Computed values

formula	system	theory	remark	result
clean Cu(111)	Co(CO)3(NO) adsorbed on a full inhibitor layer of butanethiol (bound by BuSH → C4H9S* + ½ H2; 6.1 per nm²), less one molecule per cell,, surface cell area 1.48 nm²	rev-vdW-DF2//r2SCAN+rVV10	not checked against measurements	energy change on adsorption of the intact molecule (negative if bound) -0.41 eV
a-Al2O3 slab with 7.2 surface OH per nm²	reaction O-H* + GaCl3 → O-GaCl2* + HCl, supercell area 1.11 nm², p_gas = 10 Pa	transition-state theory on optB88-vdW//r2SCAN+rVV10	r2SCAN+rVV10 missed its lab check on sticking probabilities; includes a surface proton's move; one patch of a glass that a learned potential made; other bonds change too; the saddle covers only part of the step; the slab has a lower form	decadic logarithm of the rate coefficient in s⁻¹ for reaction out of the adsorbed state at 250 °C 0.7
methylated amorphous SiO2 (a model of SiOCH), with 2.8 Si-CH3 and 1.4 OH per nm²	reaction O-H* + Ru(tmm)(CO)3 → O-Ru(CO)3(tmm·H)* (Ru(tmm)(CO)3 = tricarbonyl(trimethylenemethane)ruthenium) at a full inhibitor layer of (3-aminopropyl)triethoxysilane (bound by APTES + H* → SiC7H18NO2* + C2H6O; 0.7 per nm²), 1.45 nm² cell, gas at 10 Pa	transition-state theory on rev-vdW-DF2//r2SCAN+rVV10	not checked against measurements; one patch of a glass that a learned potential made; the slab may have a lower form; with estimated vibrations	Arrhenius activation energy at 250 °C, relative to the adsorbed state 1.59 eV; decadic logarithm of the rate coefficient in s⁻¹ for reaction out of the adsorbed state at 250 °C -2.2; log10 of the reverse rate constant in s⁻¹ at 250 °C 4.5; log10 of the forward turnover frequency in s⁻¹ at 250 °C, neglecting the reverse reaction -10.9
a-HfO2 slab with 6.7 surface OH per nm²	reaction [C4H9S]* + ZnEt2 → Et* + [C4H9S]ZnEt (ZnEt2 = diethylzinc) at a full inhibitor layer of butanethiol (bound by BuSH + OH* → C4H9S* + H2O; 3.3 per nm²), surface cell area 1.19 nm²	rev-vdW-DF2//r2SCAN+rVV10	not checked against measurements; from a constrained structure, not a true saddle; one patch of a glass that a learned potential made; the constraint may raise the top	energy of the transition state with respect to the separated reactants 0.32 eV; barrier height measured from the adsorbed state 0.76 eV
bare TiN(100)	MoO2Cl2 adsorbed on a full inhibitor layer of 1,3-diisopropylimidazol-2-ylidene (bound by IiPr → C9H15N2* + ½ H2; 1.7 per nm²), less one molecule per cell,, 1.78 nm² cell	rev-vdW-DF2//r2SCAN+rVV10	not checked against measurements; its electronic state is in doubt	energy change on adsorption of the intact molecule (negative if bound) -4.39 eV
clean distorted cubic-phase TaN(100)	inhibitor layer of ethanol (bound by EtOH → C2H5O* + ½ H2), surface cell area 1.54 nm²	optB88-vdW//r2SCAN+rVV10	r2SCAN+rVV10 missed its lab check on layers' densities and losses; its electronic state is in doubt	differential reaction energy per molecule between coverages of 0 and 0.6 nm⁻² -1.92 eV
model Ru native oxide: disordered RuO2 overlayer on Ru(0001), 3.8 OH per nm²	reaction RuCpEt(CO)2 → C9H9O2Ru* + H* (by C-H scission; RuCpEt(CO)2 = dicarbonyl(cyclopentadienyl)(ethyl)ruthenium), surface cell area 1.57 nm²	r2SCAN+rVV10	not checked against measurements; one patch of a glass that a learned potential made	ΔE, separated reactants → adsorbed products -1.74 eV
β-Si3N4(0001) terminated with 6.0 Cl/nm² and 6.0 NH/nm²	RuO4 adsorbed, supercell area 1.50 nm², p_gas = 10 Pa	transition-state theory on rev-vdW-DF2//r2SCAN+rVV10	not checked against measurements	log10 of the equilibrium site occupancy (fraction of sites) by the intact molecule at 250 °C, neglecting reactions -9.7
clean Ru(0001)	reaction Ru(tmm)(CO)3 → Ru(tmm)(CO)2* + CO* (Ru(tmm)(CO)3 = tricarbonyl(trimethylenemethane)ruthenium) at a full inhibitor layer of butylsilane (bound by SiH3(nBu) → SiC4H10* + H2; 6.3 per nm²), supercell area 1.57 nm², p_gas = 10 Pa	transition-state theory on rev-vdW-DF2//r2SCAN+rVV10	not checked against measurements; from a constrained structure, not a true saddle; other bonds change too; the final products' energy is unknown; the inhibitors move aside, over an unknown barrier; the reference layer relaxed to a lower form; with estimated vibrations	log10 of the net turnover frequency in s⁻¹ at 150 °C, neglecting competing reactions -82.0; log10 of the net turnover frequency in s⁻¹ at 250 °C, neglecting competing reactions -66.6; log10 of the net turnover frequency in s⁻¹ at 350 °C, neglecting competing reactions -56.1
clean W(110)	reaction [C8H17S]* + HfCl4 → Cl* + [C8H17S]HfCl3* at a full inhibitor layer of 1-octanethiol (bound by OctSH → C8H17S* + ½ H2; 6.1 per nm²), less one molecule per cell,, supercell area 1.48 nm², p_gas = 10 Pa	transition-state theory on optB88-vdW//r2SCAN+rVV10	not checked against measurements; from a constrained structure, not a true saddle; the product can fall back, so it assumes a further step that takes 1 s; the top may be a constrained point on the way into the layer; with estimated vibrations	log10 of the net turnover frequency in s⁻¹ at 150 °C, neglecting competing reactions -16.7; log10 of the net turnover frequency in s⁻¹ at 250 °C, neglecting competing reactions -16.2; log10 of the net turnover frequency in s⁻¹ at 350 °C, neglecting competing reactions -15.8
clean Mo(110)	reaction CHO2* + H2 → HCOOH + H* at a full inhibitor layer of HCOOH (bound by HCOOH → CHO2* + ½ H2; 7.2 per nm²), surface cell area 1.54 nm²	RPBE//r2SCAN+rVV10	r2SCAN+rVV10 missed its lab check on layers' densities and losses; a lower path may exist; the saddle may be that of another motion	barrier height measured from the adsorbed state 1.88 eV; energy of the transition state with respect to the separated reactants 1.89 eV
w-CoO(0001) with a bridging OH density of 5.7 × 10¹⁴ cm⁻² (Co native oxide model)	reaction RuCpEt(CO)2 → Ru(C5H5)Et(CO)* + CO (RuCpEt(CO)2 = dicarbonyl(cyclopentadienyl)(ethyl)ruthenium), surface cell area 1.40 nm²	r2SCAN+rVV10	not checked against measurements; other bonds change too	reaction energy to the fully separated products, referenced to the separated reactants 0.81 eV; energy required to desorb the gaseous product 0.45 eV
bare Si0.5Ge0.5(100) in the p(2×2) buckled-dimer reconstruction	reaction Si3H8 → Si2H5* + SiH3*, surface cell area 1.22 nm²	r2SCAN+rVV10	one random arrangement of the alloy	Si–Ge separation at the saddle point for the bond that forms 2.55 angstrom; Si-Si separation at the saddle point (bond formed in the reaction) 2.62 angstrom; transition-state distance of the cleaved Si-Si bond 2.48 angstrom; lower bound on the imaginary frequency of the transition state 143 cm-1
OH-terminated a-MoO3 (4.1 OH/nm²) as a model for molybdenum native oxide	reaction Ru(EtCp)2 → C14H17Ru* + H* (by C-H scission; Ru(EtCp)2 = bis(ethylcyclopentadienyl)ruthenium) at a full inhibitor layer of bis(dimethylamino)dimethylsilane (bound by SiMe2(NMe2)2 + H* → SiC4H12N* + C2H7N; 2.0 per nm²), less one molecule per cell,, surface cell area 1.46 nm²	r2SCAN+rVV10	not checked against measurements; one patch of a glass that a learned potential made	ΔE, separated reactants → adsorbed products -0.70 eV
amorphous WO3 with 4.1 OH per nm² (a model of tungsten's native oxide)	tetrakis(dimethylamido)molybdenum adsorbed, 1.46 nm² cell, gas at 10 Pa	transition-state theory on optB88-vdW//r2SCAN+rVV10	not checked against measurements; one patch of a glass that a learned potential made	log10 of the equilibrium site occupancy (fraction of sites) by the intact molecule at 250 °C, neglecting reactions 0.0
hydroxylated wurtzite ZnO(0001) (5.6 bridging OH/nm²)	bis(ethylcyclopentadienyl)ruthenium adsorbed on a full inhibitor layer of butanethiol (bound by BuSH + OH* → C4H9S* + H2O; 5.5 per nm²), less one molecule per cell,, surface cell area 1.44 nm²	transition-state theory on r2SCAN+rVV10	not checked against measurements; the polar slab has an unscreened field; with estimated vibrations	log10 of the molecular desorption rate constant in s⁻¹ at 150 °C 12.5
4H-SiC(0001) surface with one OH group bonded to each topmost Si	reaction O-H* + RuCp2 → O-Ru(C5H5)* + CpH (RuCp2 = bis(cyclopentadienyl)ruthenium), supercell area 0.98 nm², p_gas = 10 Pa	transition-state theory on r2SCAN+rVV10	this method missed its lab check on sticking probabilities; a lower path may exist; on the hexagonally stacked one of this polytype's two terraces	log10 of the net turnover frequency in s⁻¹ at 150 °C, neglecting competing reactions -29.0; log10 of the net turnover frequency in s⁻¹ at 250 °C, neglecting competing reactions -23.5; log10 of the net turnover frequency in s⁻¹ at 350 °C, neglecting competing reactions -19.7; log10 of the net turnover frequency in s⁻¹ at 450 °C, neglecting competing reactions -16.9